formula, case, functional, remark, result
otherwise clean Si(001)-(2×1) surface, "reaction SiH2Cl* → SiH2* + Cl* (decomposition of an adsorbed fragment; the group's Cl moves to a surface Si atom that is three or more bonds from its site, and its Si atom bonds to a surface Si atom that is two bonds from its site) at the two atoms of one dimer (Si-SiH2Cl and Ge-Cl), lateral cell area of 2.36 nm²", RPBE//r2SCAN+rVV10, not checked against measurements, "reaction energy (to the product, at the best site found) -0.63 eV"
reaction BH3* + Cl* → BH2* + HCl* on the Ni(111) surface, -, r2SCAN+rVV10//rev-vdW-DF2, not checked against measurements, reaction energy (each species adsorbed separately) 2.05 eV
amorphous HfO2 surface bearing 6.7 OH groups per nm², "reaction BuPO3H2 → PC4H10O3* + H* (BuPO3H2 = butylphosphonic acid), slab cell with a surface area of 1.19 nm²", optB88-vdW//r2SCAN+rVV10, not checked against measurements; one patch of a glass that a learned potential made, reaction energy (from the separated reactants to the adsorbed products) -2.40 eV
bare Cu(111), "reaction AlMe3 → AlMe2* + Me* (AlMe3 = trimethylaluminium), 0.88 nm² cell", RPBE//r2SCAN+rVV10, not checked against measurements, reaction energy (from the separated reactants to the adsorbed products) 0.39 eV
Si2H6* → SiH3SiH2* + H* on the Mo/Si-terminated (110) surface of tetragonal MoSi2, -, rev-vdW-DF2, not checked against measurements; an adsorbate has partly split, reaction energy (each species adsorbed separately) -0.30 eV
*Ti(CH3)F3 → *TiF3 + *CH3 on the Al-terminated (110) facet of Al3Ti, -, rev-vdW-DF2, this method puts whole depositions too far uphill, reaction energy (each species adsorbed separately) 0.64 eV
the reaction CH2CHCC* → CHCHCC* + H* on Al-terminated Al3Ta(110), -, r2SCAN+rVV10//rev-vdW-DF2, not checked against measurements, reaction energy (each species adsorbed separately) 0.55 eV
scission of surface-bound COH into surface-bound OH and a carbon adatom on the Si termination of TaSi2(10-12), -, r2SCAN+rVV10//rev-vdW-DF2, not checked against measurements; the surface itself rearranges, reaction energy (each species adsorbed separately) -1.15 eV
clean Ru(0001), "reaction Ru(tmm)(CO)3 → Ru(tmm)(CO)3* (between the inhibitors; Ru(tmm)(CO)3 = tricarbonyl(trimethylenemethane)ruthenium) at a full inhibitor layer of benzaldehyde (bound by benzaldehyde → C7H5O* + ½ H2; 2.5 per nm²), less one molecule per cell,, slab cell with a surface area of 1.57 nm²", optB88-vdW//r2SCAN+rVV10, "not checked against measurements; the inhibitors move aside, over an unknown barrier", reaction energy (from the separated reactants to the adsorbed products) -2.08 eV
surface reaction acac(ads) + O(ads) → CH3C(O)CHC(CH2)O(ads) + OH(ads) on Mo(321), acac: acetylacetonate, rev-vdW-DF2, not checked against measurements, reaction energy (each species adsorbed separately) 0.14 eV
cyclo[CCCH(O)CHCH]* → CCHCHCH(C)O* on Ir(211), -, optB88-vdW//rev-vdW-DF2, not checked against measurements, reaction energy (each species adsorbed separately) -0.58 eV
AlH(CH3)2* → Al(CH3)2* + H* on Al/Co-terminated CoAl(110), -, optB88-vdW//rev-vdW-DF2, this method puts whole depositions too far uphill, reaction energy (each species adsorbed separately) -0.01 eV
the reaction Ni(tmeda)Cl2* + AlI3* → Ni(tmeda)Cl* + AlClI3* on Al/Ni-terminated NiAl(110), tmeda: tetramethylethylenediamine, RPBE//rev-vdW-DF2, this method puts whole depositions too far uphill; an adsorbate has partly split, reaction energy (each species adsorbed separately) -0.88 eV
reaction SiCl2CH3* → CH3* + SiCl2* on Ru/Si-terminated CsCl-type RuSi(110), -, r2SCAN+rVV10//rev-vdW-DF2, not checked against measurements, reaction energy (each species adsorbed separately) 0.93 eV
reaction CH3CH(CH3)NC(CH3)O* + O* → CH3CH(CH2)NC(CH3)O* + OH* on the Co(0001) surface, -, RPBE//rev-vdW-DF2, not checked against measurements, reaction energy (each species adsorbed separately) 0.55 eV
elementary step RhF* → Rh* + F* on the (110) surface of RhAl with mixed Al/Rh termination, -, r2SCAN+rVV10//rev-vdW-DF2, this method puts whole depositions too far uphill, reaction energy (each species adsorbed separately) -0.56 eV
dissociation step *CCCC → *CCC + *C on the (111) facet of Rh, -, r2SCAN+rVV10//rev-vdW-DF2, not checked against measurements; the slab's lower magnetic state isn't used, reaction energy (each species adsorbed separately) -0.48 eV
amorphous-phase SiO2, "reaction Si-O + HBr → Si-Br + H-O of one molecule with one Si-O bond, scissile bond of 1.62 Å chosen to give a low-energy product, attacked Si center 4-fold coordinated by O, departing O 2-fold by Si with a bond angle of 143°", r2SCAN on r2SCAN+rVV10 geometries, the same calculation in r2SCAN+rVV10 missed its lab check on reaction energies; a learned potential made the glass, "reaction energy (from the free gas and the empty glass, negative if favourable) -0.01 eV"
hydrogen-covered AlN(0001), "reaction Mg(C5H5)2(g) + H* → MgC5H5* + C5H6(g) (exchange with a surface group; the molecule's C atom bonds to the surface group's H atom, and the rest of the molecule stays on the surface) at a surface Al atom, H adatoms at 0.75 per surface atom, 1.00 nm² cell", r2SCAN+rVV10, not checked against measurements; the product isn't quite the equation's, "reaction energy (from the separated reactants to the adsorbed products, before desorption) -2.65 eV"
methylated silica glass (SiCOH) with equal numbers of methyl groups and Si atoms (simulation cell Si22C22O33H66), "reaction Si-O + H2O → Si-OH + H-O of one molecule with one Si-O bond, a single typical 1.63 Å bond between the attacked Si (bound to 3 O, 1 C) and the leaving O (bound to 2 Si, bond angle 148°)", PBE0-D3(BJ) on r2SCAN+rVV10 geometries, the same calculation in r2SCAN+rVV10 missed its lab check on reaction energies; the glass is a bond-switching model, "reaction energy (from the free gas and the empty glass, negative if favourable) 0.12 eV"
decomposition of HCN* into CN* and H* over Si/Ti-terminated TiSi2(131) in the C54 phase (lattice constants ordered a < b < c), -, RPBE//rev-vdW-DF2, not checked against measurements; the surface itself rearranges, reaction energy (each species adsorbed separately) 0.23 eV
cleavage of a bond to I in SiI3N(C(CH3)(NCH3))(CH3)* forming SiI2N(C(CH3)(NCH3))(CH3)* and I* on CoSi(100) terminated by a mixed Co/Si layer, -, r2SCAN+rVV10//rev-vdW-DF2, "not checked against measurements; a lower, chelated state may have been missed; the slab's lower magnetic state isn't used", reaction energy (each species adsorbed separately) -1.96 eV
"native oxide of molybdenum, modeled as amorphous MoO3 with 4.1 OH per nm²", "reaction O-H* + HfCl4 → O-HfCl3* + HCl at a full inhibitor layer of aniline (bound by aniline + OH* → C6H6N* + H2O; 2.7 per nm²), slab cell with a surface area of 1.46 nm²", optB88-vdW//r2SCAN+rVV10, not checked against measurements; a structure isn't fully relaxed; one patch of a glass that a learned potential made, reaction energy (from the separated reactants to the separated products) -0.78 eV
otherwise clean Si(001)-(2×1) surface, "reaction GaCl2* → GaCl* + Cl* (decomposition of an adsorbed fragment; the group's Cl moves to a surface Si atom that is three or more bonds from its site, and its Ga atom bonds to a surface Si atom that is two bonds from its site) at the two atoms of one dimer (Si-GaCl2 and Si-Cl), lateral cell area of 2.36 nm²", RPBE//r2SCAN+rVV10, "not checked against measurements; a state with two lone dangling bonds may have a lower, spin-polarized form; the reference surface isn't in its lowest form", reaction energy -0.53 eV
reaction Mo(HN(CH3)2)(N(CH3)2)(NH)* → Mo(N(CH3)2)(NH)* + HN(CH3)2* on Mo/N-terminated β-Mo2N(001), -, rev-vdW-DF2, this method puts whole depositions too far uphill, reaction energy (each species adsorbed separately) -0.28 eV
amorphous Al2O3 surface bearing 7.2 OH groups per nm², "reaction [C6H6N]* + WF6 → F* + [C6H6N]WF5 at a full inhibitor layer of aniline (bound by aniline + OH* → C6H6N* + H2O; 4.5 per nm²), less one molecule per cell,, slab cell with a surface area of 1.11 nm²", optB88-vdW//r2SCAN+rVV10, not checked against measurements; one patch of a glass that a learned potential made; the slab has a lower form, reaction energy (from the separated reactants to the separated products) 0.01 eV
"cleavage of chlorine from surface-bound CH3Cl, with CH3 and Cl both staying adsorbed, on NiSi2(111) terminated by silicon", -, optB88-vdW//rev-vdW-DF2, not checked against measurements, reaction energy (each species adsorbed separately) -2.15 eV
hydrogenated amorphous silicon carbide (SiC:H) with 42% H (modelled as Si40C44H60), "reaction Si-H + HCl → Si-Cl + H2 of one molecule with one Si-H bond, lowest found in a search over such bonds", PBE0-D3(BJ) on r2SCAN+rVV10 geometries, the same calculation in r2SCAN+rVV10 missed its lab check on reaction energies; the glass is a bond-switching model, "reaction energy (from the free gas and the empty glass, with the by-product removed to the gas, negative if favourable) -1.07 eV"
the reaction OSiO* → SiO* + O* on Ni-terminated δ-Ni2Si(100) (axes b < a < c), -, r2SCAN+rVV10//rev-vdW-DF2, not checked against measurements, reaction energy (each species adsorbed separately) 0.37 eV
"rutile SnO2(110), hydroxylated with 4.7 terminal OH/nm² and 4.7 bridging OH/nm²", "reaction O-Sn(NMe2)3* + H2O → O-Sn(NMe2)2(OH)* + HNMe2 (co-reactant's ligand exchange; following O-H* + Sn(NMe2)4 → O-Sn(NMe2)3* + HNMe2; the grafted Sn is bonded to one O and one OH of the surface), lateral cell area of 1.29 nm²", rev-vdW-DF2//r2SCAN+rVV10, not checked against measurements; other bonds change too; sensitive to the slab's thickness, reaction energy (from the separated reactants to the separated products) -0.84 eV
the reaction Ru(OH)* → RuO* + H* on Al-terminated RuAl(100), -, RPBE//rev-vdW-DF2, this method puts whole depositions too far uphill, reaction energy (each species adsorbed separately) 0.29 eV
"TiN(111), with a full layer of O in the places of the next N, and H on one O in three", "reaction OH* + BuSH → SBu* + H2O (BuSH = butanethiol), 0.93 nm² cell", r2SCAN+rVV10, not checked against measurements; the gaseous product is hardly bound there, reaction energy (from the separated reactants to the adsorbed products) 0.23 eV